Calculated properties

With r²SCAN, we obtain for Rb₂HfBr₆ (I4/m) (remark: doubtful) an average electron effective mass of 1.59 m_e.

Calculations on Cd₂Zn₂SSe₃ (P3m1) with r²SCAN yield an average electron effective mass of 0.13 m_e.

Calculations on SrZrGe₂O₇ (C2) with r²SCAN yield an average electron effective mass of 0.49 m_e.

With BLYP, we obtain for CaIn₂O₄ (Cmcm) an average electron effective mass of 0.21 m_e.